First-principles data

crystal	functional	remark	result
a single Fe adatom at an A step (with a square microfacet) of Zn(0001)	r2SCAN+rVV10	this method missed its lab check on barriers; the adatom is metastable, as it's lower once it enters or rearranges the surface; it may sink or react before it hops	diffusion barrier for hopping along the lower step edge 0.104 eV; step-edge (Ehrlich–Schwoebel) barrier for interlayer hopping, descent saddle minus terrace saddle 0.160 eV; Ehrlich–Schwoebel barrier for exchange (step-descent saddle energy minus terrace saddle energy) 0.009 eV
a single Zr adatom at a B step (with a triangular microfacet) of Ir(111)	r2SCAN+rVV10	this method missed its lab check on barriers	diffusion barrier for hopping along the lower step edge 0.570 eV
Ni/Ta(110), single adatom at a close-packed step	r2SCAN+rVV10	this method missed its lab check on barriers; the slab's magnetism may be an artefact	diffusion barrier for hopping along the lower step edge 0.512 eV